compound & space group & case & method & remark & result & measured \\
\hline
Hf3TeSe2S3 & Cm & start: r²SCAN & G0W0 from r2SCAN & - & least direct gap by G0W0 from r2SCAN 2.15 eV; excess of the least direct gap over the band gap by G0W0 from r2SCAN 0.54 eV & - \\
lithium calcium magnesium fluoride Li$_{2}$CaMgF$_{6}$ & R3, rhombohedral & - & r2SCAN0 & - & calculated band gap 11.19 eV & - \\
EuPO$_{3}$F & P2$_{1}$/m, monoclinic & - & r2SCAN+rVV10 & - & formation energy -3.06 eV per atom & - \\
Ag$_{4}$GeS$_{4}$ & I$\bar{4}$, tetragonal & - & GGA-PBE & - & density 5.53 g/cm³; energy above competing phases 15 meV/atom; cohesive energy 3.06 eV/atom & - \\
Ac$_{3}$Pm$_{2}$AsS$_{3}$ & P3m1, trigonal & - & r²SCAN & 4f moments left out; the magnetic order is undecided & largest atomic moment 0.16 μB; magnetisation 0.06 T; size of the spin polarisation at Fermi level 5 %; lead of parallel spins over the best other order -1 meV per magnetic atom & - \\
calcium silver bismuth sulfide Ca$_{2}$AgBiS$_{4}$ & P2/c, monoclinic & - & r²SCAN & - & density 4.78 g/cm³; cohesive energy 4.03 eV/atom & - \\
scheelite-type potassium periodate & - & - & r²SCAN & - & mass that the first step gives off as O2 7.0 % & - \\
beryllium indium aluminum sulfide Be$_{4}$In$_{3}$Al$_{5}$S$_{16}$ & R$\bar{3}$m, rhombohedral & - & r²SCAN & - & density 3.44 g/cm³; energy above competing phases 73 meV/atom; cohesive energy 4.17 eV/atom & - \\
strontium copper fluoride Sr$_{5}$Cu$_{2}$F$_{12}$ & I4/mmm, tetragonal & - & HSE & - & calculated band gap 3.58 eV & - \\
cobalt iron sulfide CoFeS$_{4}$ & P2$_{1}$/c, monoclinic & double counting: fixed, kelvin: 600 & PBEsol+DMFT at 600 K with a fixed double counting, paramagnetic & - & paramagnet's gap by DMFT 0.0 eV; mass enhancement by DMFT 2.5; electronic heat capacity coefficient γ by DMFT, per formula unit 30.4 mJ/(mol K²); paramagnet's largest lasting local moment along one axis by DMFT 0.9 μB; largest instantaneous local moment along one axis by DMFT 1.53 μB & - \\
TlGeTe$_{2}$ & C2/m, monoclinic & - & r2SCAN+rVV10 & - & calculated band gap 0.00 eV & - \\
Na$_{4}$GeO$_{3}$ & Cc, monoclinic & - & r²SCAN & - & density 2.93 g/cm³; energy above competing phases 10 meV/atom; cohesive energy 3.67 eV/atom & - \\
TiTaTc & I4mm & - & r²SCAN & - & net magnetic moment 0.00 μB per atom & - \\
diiron boride (Fe$_{2}$B) & Pnnm, orthorhombic & - & GGA-PBE & - & net magnetic moment 1.25 μB per atom & Fe2B (I4/mcm): saturation moment per atom = 1.27 μB (extrapolated to 0 K) \\
BaSrI4 & P4/mmm & - & r2SCAN+rVV10 & - & density 4.56 g/cm³; energy above competing phases 49 meV/atom; cohesive energy 3.64 eV/atom & - \\
kalsilite (AlKSiO$_{4}$) & P6$_{3}$, hexagonal & - & an optimally tuned hybrid (PBE-based) & - & calculated excess of the least direct gap over the band gap, by the optimally tuned hybrid 0.09 eV; tuned share of exact exchange at short range 38.0 %; spread of the Wannier function that it's tuned on 1.43 Å² & - \\
Ni-Zn compound Ni$_{3}$Zn & Pm$\bar{3}$m, cubic & transition: Curie & PBE force theorem, Monte Carlo & - & Curie temperature by the force theorem 195 K & - \\
barium manganese scandium oxide Ba$_{2}$MnScO$_{5}$ & Pnma, orthorhombic & - & HSE & - & narrowing of the HSE06 gap on aligning the spins 0.08 eV; HSE06 gap with parallel spins 3.26 eV & - \\
Ti-Nb-Zn compound TiNbZn & P6$_{3}$/mmc, hexagonal & - & r²SCAN & - & volume 16.1 Å³ per atom & - \\
FeNiRh3Sn & I4/mmm & - & r²SCAN & - & density 10.62 g/cm³; energy above competing phases 16 meV/atom; cohesive energy 5.07 eV/atom; states at Fermi level 0.93 per eV per atom & - \\
Sr2ScRuO6 & C2/m & - & r²SCAN & - & density 5.47 g/cm³; energy above competing phases -70 meV/atom; cohesive energy 5.87 eV/atom & - \\
Li2PtS2 & Immm & - & r2SCAN+D4 & - & volume 18.0 Å³ per atom & - \\
magnesium thorium oxide MgThO$_{3}$ & R3c, rhombohedral & - & r²SCAN & - & density 8.05 g/cm³; energy above competing phases 182 meV/atom; cohesive energy 6.75 eV/atom & - \\
KSrAs & P4/nmm & - & r2SCAN+rVV10 & - & net magnetic moment 0.00 μB per atom & - \\